Formula & Space group & Method & Volume [Å3/atom] \\
\hline
tetragonal LaCo$_4$B$_4$ & P4$_2$/n & r2SCAN meta-GGA & 10.7 \\
hexagonal RbBC$_7$ & P$\bar{6}$m2 & r2SCAN meta-GGA & 13.9 \\